Calculated properties

rhombohedral Te2SeI2 in R-3m, rhombohedral
functional: optB86b-vdW
calculated band gap: 0.0 eV

cubic radium barium oxide (RaBa3O4) in Pm-3m, cubic
functional: HSE06
calculated band gap: 3.1 eV